According to PBE0-D3(BJ)//ωB97X-D3(BJ), the gas-phase dissociative ionization e⁻ + GeHI2 → GeHI + I⁺ + 2 e⁻ (remark: not checked against measurements) has a thermodynamic threshold energy at 0 K of 11.95 eV.